Calculated properties

r2SCAN run on CaNi₃Zn₂ (No. 191) finished: computed band gap = 0.00 eV
r²SCAN+U run on Ni₁₃Al₄Sb₂Si₂O₂₈ (No. 12) (remark: the magnetic order is undecided) finished: largest atomic moment = 1.72 μB, magnetisation = 0.32 T, lead of parallel spins over the best other order = -2 meV per magnetic atom
r²SCAN+U run on (011)-oriented BaV₈O₁₆ surface (No. 2) finished: adsorption energy of NH3 on a metal or metalloid ion = -1.11 eV
HSE06 run on double perovskite Ba₂CaTeO₆ finished: computed least direct gap = 5.32 eV
r2SCAN run on SiTe (silicon monotelluride) (No. 160) finished: bulk modulus = 38 GPa
r2SCAN run on cupromolybdite (Cu₃Mo₂O₉), (101) surface finished: adsorption energy of whole H2 in r2SCAN = -0.10 eV
r2SCAN run on half-Heusler TiRhSb finished: density = 7.94 g/cm³, energy above competing phases = -271 meV/atom, cohesive energy = 5.14 eV/atom
r2SCAN run on Pd3PtAl3Si (R3) finished: bulk modulus = 180 GPa